Simulation summary

N migration by the interstitial mechanism in Al2O3 (corundum, charge -3) was studied in DFT (r2SCAN) (remark: this method missed its lab check), where its E_mig for diffusion in three dimensions equals 2.48 eV. Within hybrid DFT (HSE06), aluminum diffusing interstitially in β-trisilicon tetranitride (q = +1) (remark: this method missed its lab check) is found to have a [0 0 1] migration barrier of 0.41 eV.